{"compound": "rhombohedral lithium tin arsenide (LiSnAs)", "space_group": "R3̄m", "system": "neutral Sn_As defect, 24-site supercell", "method": "r²SCAN", "mean outward relaxation of the nearest neighbours around the defect [Å]": 0.086, "maximum host-atom displacement [Å]": 0.157}
{"compound": "monoclinic Ga₅In₂As₆Sb", "space_group": "Cm", "system": "neutral V_As defect (site 4 of 6), 42-site supercell", "method": "PBEsol", "mean outward relaxation of the nearest neighbours around the defect [Å]": -0.359, "maximum host-atom displacement [Å]": 1.094}
{"compound": "orthorhombic NiSeO₃", "space_group": "Pnma", "system": "neutral V_Se defect, 40-site supercell", "method": "HSE06", "remark": "not the ground state", "mean outward relaxation of the nearest neighbours around the defect [Å]": 0.062, "maximum host-atom displacement [Å]": 0.317}
{"compound": "tetragonal intermetallic ScAg₈", "space_group": "I4/mmm", "system": "neutral Sc_Ag defect (next to 11 Ag and 1 Sc), 27-site supercell", "method": "r²SCAN", "mean outward relaxation of the nearest neighbours around the defect [Å]": 0.010, "maximum host-atom displacement [Å]": 0.094}